reaction 7/4 TiI4(g) + 4 Si2Cl6(g) → TiSi(s) + 3/4 TiCl4(g) + 7 SiCl3I(g) / r2SCAN+rVV10//rev-vdW-DF2 (remark: this method missed its lab check, putting depositions too far uphill) / electronic energy change of the reaction, ΔE: 0.41 eV / reaction Gibbs energy at 200 °C with all gaseous species at partial pressures of 1 bar: -1.01 eV / reaction Gibbs energy at 300 °C with all gaseous species at partial pressures of 1 bar: -1.27 eV / reaction Gibbs energy at 400 °C with all gaseous species at partial pressures of 1 bar: -1.53 eV